* ZnNiFe4O8 (R3m): r2SCAN+U average partial charge on zinc by Bader partitioning 1.35 e, average partial charge on nickel by Bader partitioning 1.34 e, average partial charge on iron by Bader partitioning 1.91 e, average partial charge on oxygen by Bader partitioning -1.29 e
* monoclinic Ni2Pt5Cu2 (C2/m, no. 12): r2SCAN average partial charge on nickel by Bader partitioning 0.44 e, average partial charge on platinum by Bader partitioning -0.32 e, average partial charge on copper by Bader partitioning 0.37 e
* cubic Fr2AgInCl6 (Fm-3m, no. 225): r2SCAN+rVV10 average partial charge on francium by Bader partitioning 0.89 e, average partial charge on silver by Bader partitioning 0.67 e, average partial charge on indium by Bader partitioning 1.72 e, average partial charge on chlorine by Bader partitioning -0.69 e
* monoclinic K4Ti4OI12 (Cm, no. 8): r2SCAN+U+rVV10 average partial charge on potassium by Bader partitioning 0.86 e, average partial charge on titanium by Bader partitioning 1.56 e, average partial charge on oxygen by Bader partitioning -1.38 e, average partial charge on iodine by Bader partitioning -0.69 e
* tetragonal Zr4ZnGa (I422, no. 97): r2SCAN average partial charge on zirconium by Bader partitioning 0.69 e, average partial charge on zinc by Bader partitioning -1.22 e, average partial charge on gallium by Bader partitioning -1.42 e
* orthorhombic LaCo3B (Imma, no. 74): r2SCAN average partial charge on lanthanum by Bader partitioning 1.46 e, average partial charge on cobalt by Bader partitioning -0.26 e, average partial charge on boron by Bader partitioning -0.68 e
* orthorhombic AcMg2Au (Cmcm, no. 63): r2SCAN average partial charge on actinium by Bader partitioning 1.27 e, average partial charge on magnesium by Bader partitioning 0.95 e, average partial charge on gold by Bader partitioning -3.17 e
* monoclinic Mn5S8 (C2/m, no. 12): r2SCAN average partial charge on manganese by Bader partitioning 1.32 e, average partial charge on sulfur by Bader partitioning -0.83 e
* TiCo2Ga5 (I4/mmm): r2SCAN average partial charge on titanium by Bader partitioning 1.20 e, average partial charge on cobalt by Bader partitioning -0.36 e, average partial charge on gallium by Bader partitioning -0.10 e
* NiMn2Te4 (C2/m): r2SCAN average partial charge on nickel by Bader partitioning 0.32 e, average partial charge on manganese by Bader partitioning 0.92 e, average partial charge on tellurium by Bader partitioning -0.54 e
* hexagonal LiErGe (P-62m, no. 189): r2SCAN average partial charge on lithium by Bader partitioning 0.84 e, average partial charge on erbium by Bader partitioning 1.50 e, average partial charge on germanium by Bader partitioning -2.34 e
* orthorhombic LaIrGeSi (Cmcm, no. 63): r2SCAN average partial charge on lanthanum by Bader partitioning 1.58 e, average partial charge on iridium by Bader partitioning -1.86 e, average partial charge on germanium by Bader partitioning -0.58 e, average partial charge on silicon by Bader partitioning 0.86 e
* orthorhombic Zn2MnBr6 (Ibam, no. 72): r2SCAN+U+rVV10 average partial charge on zinc by Bader partitioning 1.03 e, average partial charge on manganese by Bader partitioning 1.32 e, average partial charge on bromine by Bader partitioning -0.56 e
* La3RuPt2Sn3 (P-62m): r2SCAN average partial charge on lanthanum by Bader partitioning 1.50 e, average partial charge on ruthenium by Bader partitioning -0.98 e, average partial charge on platinum by Bader partitioning -1.55 e, average partial charge on tin by Bader partitioning -0.13 e
* triclinic C34H20CaO8 (P-1, no. 2): r2SCAN+rVV10 average partial charge on calcium by Bader partitioning 1.68 e, average partial charge on hydrogen by Bader partitioning 0.12 e, average partial charge on carbon by Bader partitioning 0.18 e, average partial charge on oxygen by Bader partitioning -1.28 e
* Y4Te3Se (Cmmm): r2SCAN+rVV10 average partial charge on yttrium by Bader partitioning 1.63 e, average partial charge on tellurium by Bader partitioning -1.55 e, average partial charge on selenium by Bader partitioning -1.86 e
* orthorhombic Cu2SnSeS2 (Cmc2_1, no. 36): r2SCAN average partial charge on copper by Bader partitioning 0.52 e, average partial charge on tin by Bader partitioning 1.35 e, average partial charge on selenium by Bader partitioning -0.70 e, average partial charge on sulfur by Bader partitioning -0.85 e
* Eu6CrSi2S14 (P3): r2SCAN average partial charge on europium by Bader partitioning 1.76 e, average partial charge on chromium by Bader partitioning 1.39 e, average partial charge on silicon by Bader partitioning 2.73 e, average partial charge on sulfur by Bader partitioning -1.24 e
* tetragonal ScHfPd2 (P4/mmm, no. 123): r2SCAN average partial charge on scandium by Bader partitioning 1.61 e, average partial charge on hafnium by Bader partitioning 1.59 e, average partial charge on palladium by Bader partitioning -1.60 e
* monoclinic YbTaH7 (P2_1/m, no. 11): r2SCAN average partial charge on ytterbium by Bader partitioning 1.65 e, average partial charge on tantalum by Bader partitioning 1.99 e, average partial charge on hydrogen by Bader partitioning -0.52 e
* triclinic C10H20O3S2 (P-1, no. 2): r2SCAN+rVV10 average partial charge on carbon by Bader partitioning 0.27 e, average partial charge on hydrogen by Bader partitioning 0.04 e, average partial charge on oxygen by Bader partitioning -1.12 e, average partial charge on sulfur by Bader partitioning -0.05 e
* rhombohedral BaF (R-3m, no. 166): r2SCAN average partial charge on barium by Bader partitioning 0.91 e, average partial charge on fluorine by Bader partitioning -0.89 e
* Y2Ir2Zn3 (C2/m): r2SCAN average partial charge on yttrium by Bader partitioning 1.68 e, average partial charge on iridium by Bader partitioning -1.65 e, average partial charge on zinc by Bader partitioning -0.01 e
* monoclinic Pd3Pt7Cu2 (P2/m, no. 10): r2SCAN average partial charge on palladium by Bader partitioning 0.09 e, average partial charge on platinum by Bader partitioning -0.15 e, average partial charge on copper by Bader partitioning 0.38 e